OH-terminated amorphous Al2O3 (7.2 OH nm⁻²), GaCl3 adsorbed on a full inhibitor layer of aniline (bound by aniline + OH* → C6H6N* + H2O; 4.5 per nm²), 1.11 nm² supercell / r2SCAN+rVV10 (remark: one patch of a glass that a learned potential made; the slab has a lower form) / shortest Ga–C distance between the molecule and an inhibitor (Ga in the molecule, C in the inhibitor): 2.22 Å / Δz of the precursor's Ga from the undisturbed layer's top heavy atom, positive above it: 1.5 Å / sum of the Bader net atomic charges over the adsorbed molecule: -0.24 e